Within r2SCAN+rVV10, the etch step *NbF3 + *F → NbF4(g) (the Nb is an adatom, and takes F from the terrace) on Nb(110) with 3.3 F per nm² on its terrace (1.23 nm² cell) (remark: not checked against measurements; the initial surface has a lower form) is found to have a ΔE_rxn with the product adsorbed in its lowest-energy form found of -0.06 eV.
the reaction NH3* + F* → NH2* + HF* on Ru(0001) precovered with 5.9 N per nm² (1.02 nm² cell) was studied in optB88-vdW//rev-vdW-DF2 (remark: not checked against measurements), where its reaction energy relative to isolated adsorbed species, without coadsorbate interactions equals 0.79 eV.
the reaction SiCl* → Cl* + Si* on W(110) was studied in r2SCAN+rVV10//rev-vdW-DF2 (remark: not checked against measurements), where its reaction energy relative to isolated adsorbed species, without coadsorbate interactions equals -0.77 eV.
Within HSE06-D3(BJ)//r2SCAN+rVV10, the reaction F* + Hf(NMe2)4 → NMe2* + HfF(NMe2)3 (Hf(NMe2)4 = tetrakis(dimethylamido)hafnium) on amorphous Si3N4 with 4.3 F and 4.3 NH per nm² (1.16 nm² cell) (remark: not checked against measurements; its edge-sharing tetrahedra may be unusually reactive; one patch of a glass that a learned potential made; the gaseous product is hardly bound there; the slab has a lower form) is found to have a reaction energy from the separated reactants to the adsorbed products of -0.58 eV.
Within optB88-vdW//rev-vdW-DF2, the reaction Cu(acac)2* → Cu(acac)* + acac* on Al-terminated θ-CuAl2(001) (acac: acetylacetonate) (remark: this method puts whole depositions too far uphill; a bond is so stretched that an adsorbate may be little more than its pieces; the surface itself rearranges) is found to have a reaction energy relative to isolated adsorbed species, without coadsorbate interactions of -1.86 eV.
Within RPBE//rev-vdW-DF2, SiF(ads) → F(ads) + Si(ads) on IrSi(011) (Si termination, cell axes b < a < c) (remark: not checked against measurements) is found to have a reaction energy relative to isolated adsorbed species, without coadsorbate interactions of -0.13 eV.
Within RPBE//r2SCAN+rVV10, the reaction tBuCOOH → C5H9O* + O* + H* (in which further bonds part too; tBuCOOH = pivalic acid) on bare Mo(110) slab (1.12 nm² supercell) (remark: not checked against measurements; other bonds change too) is found to have a reaction energy from the separated reactants to the adsorbed products of -2.48 eV.
the dissociation of SiCl2I2* into SiClI2* and Cl* on Si-terminated hexagonal MoSi2(10-11) was studied in rev-vdW-DF2 (remark: not checked against measurements; the surface itself rearranges), where its reaction energy relative to isolated adsorbed species, without coadsorbate interactions equals -1.18 eV.